{"compound": "rhombohedral SrBi2S4", "space_group": "R3m", "system": "R3m order with 10% unlike pairs", "method": "rev-vdW-DF2", "volume [Å³/atom]": 26.0}
{"compound": "triclinic Sb4As2SeS2", "space_group": "P-1", "system": "C2/m order", "method": "DFT (PBEsol)", "volume [Å³/atom]": 25.6}
{"compound": "Au6Sn2Bi3Sb", "space_group": "Amm2", "system": "+1.6% uniaxial strain along [001]", "method": "hybrid DFT (HSE06)", "volume [Å³/atom]": 24.7}
{"compound": "orthorhombic AgCu2PTe4", "space_group": "Ama2", "method": "DFT (PBEsol)", "remark": "doubtful: it relaxed to a cell whose proportions differ from the given one's by over 8%", "volume [Å³/atom]": 26.1}
{"compound": "rhombohedral KBa2O6I", "space_group": "R-3", "system": "+0.8% uniaxial strain along [11-20]", "method": "hybrid DFT (HSE06)", "volume [Å³/atom]": 16.4}
{"compound": "monoclinic SnSTe", "space_group": "P2/m", "method": "r2SCAN+rVV10", "volume [Å³/atom]": 28.0}
{"compound": "BeO2", "space_group": "Pa-3", "method": "r2SCAN+D4", "volume [Å³/atom]": 6.5}
{"compound": "rhombohedral Hf2Nb2WC5", "space_group": "R3m", "system": "R3m order with 10% unlike pairs", "method": "DFT (r2SCAN)", "volume [Å³/atom]": 11.5}
{"compound": "tetragonal MnCoFe2", "space_group": "P4/mmm", "system": "+1.5% uniaxial strain along [001]", "method": "MEAM (force field)", "volume [Å³/atom]": 11.8}
{"compound": "InSbSe2", "space_group": "P4/mmm", "method": "DFT (r2SCAN)", "volume [Å³/atom]": 26.0}
{"compound": "4H-GeC", "space_group": "P63mc", "system": "-4.5% uniaxial strain along [0001]", "method": "MACE-MPA-0 (machine-learned potential)", "volume [Å³/atom]": 12.0}
{"compound": "monoclinic NbRu4Mo", "space_group": "C2/m", "method": "DFT (r2SCAN)", "volume [Å³/atom]": 14.8}
{"compound": "Ga2AsSb", "space_group": "Aem2", "method": "DFT (PBEsol)", "volume [Å³/atom]": 25.5}
{"compound": "A15 Cr3Rh", "space_group": "Pm-3n", "system": "+1% biaxial strain in the (001) plane", "method": "DFT (r2SCAN)", "volume [Å³/atom]": 12.3}
{"compound": "Cu7Sn3", "space_group": "C2/m", "method": "DFT (PBEsol)", "volume [Å³/atom]": 14.6}
{"compound": "rhombohedral Ta4TiC5", "space_group": "R-3m", "method": "PET-OMat-S (machine-learned potential)", "volume [Å³/atom]": 11.0}